Formula & Space group & Method & Result \\
\hline
SnTiS3 & Pnma & r2SCAN+rVV10 & ratio of bulk to shear moduli (K/G) 1.57; longitudinal wave velocity 4.04 km/s; vt 2.37 km/s; vm 2.63 km/s; Debye temperature 281 K; minimum lattice thermal conductivity κ_min 0.63 W/(m·K) \\
Ga4AgLa5 & P4/mmm & DFT (r2SCAN) & average atomic basin volume of lanthanum from Bader analysis 24.9 Å³; average atomic basin volume of silver from Bader analysis 30.2 Å³; average atomic basin volume of gallium from Bader analysis 28.9 Å³ \\
Al3Zr2 & P4/m & DFT (r2SCAN) & B0 107 GPa \\
Rb2AlH2F3 & Cmmm & hybrid DFT (HSE06) & computed minimum vertical gap between the valence and conduction bands 5.75 eV; computed band gap with SOC 5.75 eV \\
U3Ba4O10 & C2 & r2SCAN+U & E_f -3.34 eV/atom \\
Au4Cu2Ca3 & C2/m & DFT (r2SCAN) & colour parameter L* 81; CIELAB a* (+ red, − green) -5; CIELAB yellow-blue coordinate b* 7; C* 9 \\
Cr4GaMnS8 & F-43m & DFT (r2SCAN) & average atomic basin volume of manganese from Bader analysis 13.7 Å³; average atomic basin volume of gallium from Bader analysis 13.8 Å³; average atomic basin volume of chromium from Bader analysis 9.8 Å³; average atomic basin volume of sulfur from Bader analysis 23.5 Å³ \\
ScNiIn2 & I4/mmm & DFT (r2SCAN) & n(In 5p) per atom summed over filled states 2.2; occupied In 5p band center relative to the Fermi level -3.19 eV \\
Fe15O16 & C2/m & r2SCAN+U shifted to the HSE06 gap & computed absorption onset energy minus bandgap 0.57 eV; optical absorption edge at 10 μm⁻¹ (direct transitions only) 2.85 eV; absorption coefficient at 589 nm from direct transitions 0.00 per μm; η_max of an ideal 0.5 μm thick solar cell (direct transitions only) 9.0 % \\
AgLa2Si2 & P4/mbm & DFT (r2SCAN) & unscreened intraband plasma energy 3.20 eV; lowest principal unscreened plasma frequency 2.22 eV; lowest plasmon energy ħω_pl 12.95 eV; absorptance averaged over the solar spectrum in the opaque limit 52 %; T_lum (film thickness 10 nm) 26 %; hyperbolic spectral bandwidth Δ(ħω) 0.00 eV \\
SrMg5Ga2 & Immm & DFT (r2SCAN) & modulus of elasticity in shear 26.3 GPa; modulus of elasticity in tension 65.0 GPa; lateral contraction ratio ν 0.24; crystal density 3.01 g/cm3; bulk modulus 41.0 GPa; elastic anisotropy index Aᵁ 1.4 \\
HfAgFrTe3 & P2_1/m & r2SCAN+rVV10 & average atomic basin volume of francium from Bader analysis 43.1 Å³; average atomic basin volume of silver from Bader analysis 21.4 Å³; average atomic basin volume of hafnium from Bader analysis 15.1 Å³; average atomic basin volume of tellurium from Bader analysis 42.0 Å³ \\
Np3ScK4O12 & Im-3m & hybrid DFT (HSE06) & computed band gap Eg 2.48 eV \\
Mo2SmTlO8 & P4/nnc & DFT (r2SCAN) & n(Tl 6s) per atom summed over filled states 1.9; centre of gravity of the occupied Tl 6s states with respect to the top of the valence band -2.42 eV; n(Tl 6p) per atom summed over filled states 0.4; centre of gravity of the occupied Tl 6p states with respect to the top of the valence band -2.61 eV; n(Sm 5d) per atom summed over filled states 1.1; centre of gravity of the occupied Sm 5d states with respect to the top of the valence band -3.10 eV \\
La3Al3Ge2 & Cmcm & DFT (r2SCAN) & ε′(633 nm) 2.2; dielectric loss factor ε″ at 633 nm wavelength 17 \\
Mg2TcGa3 & R-3m & DFT (r2SCAN) & ε′(633 nm) 6.8; dielectric loss factor ε″ at 633 nm wavelength 17 \\
plutonium(III) oxysulfide & P-3m1 & hybrid DFT (HSE06) & computed minimum vertical gap between the valence and conduction bands 2.28 eV \\
IrTaHf2 & P4/mmm & DFT (r2SCAN) & Hf 5d contribution to N(EF) in states per eV per Hf atom 0.63; Ta 5d contribution to N(EF) in states per eV per Ta atom 0.83; Ir 5d contribution to N(EF) in states per eV per Ir atom 0.49 \\
MoFeNi & C2/m & DFT (r2SCAN) & average atomic basin volume of molybdenum from Bader analysis 14.1 Å³; average atomic basin volume of iron from Bader analysis 11.4 Å³; average atomic basin volume of nickel from Bader analysis 12.0 Å³ \\
Rb4HCl3 & Cmmm & r2SCAN+rVV10 & ΔE(VB1–VB2) 2.11 eV \\
Cu2LaTlF8 & I422 & DFT (r2SCAN) & electron DOS effective mass 7.2 m_e; effective density of states in the conduction band at 300 K 4.9e+20 cm⁻³; CB1–CB2 separation within the CBM spin channel 0.00 eV; separation between the spin-up and spin-down conduction band minima 3.04 eV; hole effective mass mh* 7.3 m_e; DOS effective mass m*_DOS (holes) 12 m_e \\
IrSrSiO6 & P312 & hybrid DFT (HSE06) & computed band gap Eg 1.67 eV \\
Ga4PtRh3Sr2 & P-4m2 & DFT (r2SCAN) & B0 108 GPa \\
Sn2P & Cmcm & DFT (r2SCAN) & E_f 0.07 eV/atom \\